Computed values

At the r²SCAN level, Cd5 S3 Se3 Zn1 (P3m1) ((0001) in-plane biaxial strain of +1%) shows a strain normal to the (0001) plane of -0.867 %.
At the PBEsol level, Mo1 Na1 O2 (R-3m) ((0001) in-plane biaxial strain of +2.4%) shows a strain normal to the (0001) plane of -1.476 %.
According to rev-vdW-DF2, Fe1 S4 Ta1 (P-6m2) ((0001) in-plane biaxial strain of +1.5%) has a strain normal to the (0001) plane of -0.803 %.
According to PBE, Co2 Ir1 (P3m1) ((0001) in-plane biaxial strain of -2%) has a strain normal to the (0001) plane of 1.230 %.
According to PBE, C1 Li6 S1 (P-6m2) ((0001) in-plane biaxial strain of +3%) has a strain normal to the (0001) plane of -0.310 %.
At the PBEsol level, NaLi5P2 (P3m1) (-1% biaxial strain in the (0001) plane) shows a strain normal to the (0001) plane of 0.534 %.
According to PBE+D3(BJ), Ga1 In1 S1 Se1 (P-6m2) ((0001) in-plane biaxial strain of -1.5%) has a strain normal to the (0001) plane of 1.021 %.
At the PBEsol level, La2 Lu1 O6 Y1 (P3m1) ((0001) in-plane biaxial strain of -2.25%) shows a strain normal to the (0001) plane of 2.620 %.
At the PBE+D3(BJ) level, TiSn2S3Se3 (P3m1) (-2.25% biaxial strain in the (0001) plane) shows a strain normal to the (0001) plane of 1.640 %.
According to PBEsol, Al1 As3 Ga2 (P3m1) ((0001) in-plane biaxial strain of +3%) has a strain normal to the (0001) plane of -1.463 %.
According to PBE, Bi1 Nb2 S4 Sb1 (P-3m1) ((0001) in-plane biaxial strain of +0.5%) has a strain normal to the (0001) plane of -0.157 %.
According to PBE, MgCr6Al2GaAs3 (P-6m2) (+1% biaxial strain in the (0001) plane) has a strain normal to the (0001) plane of -0.405 %.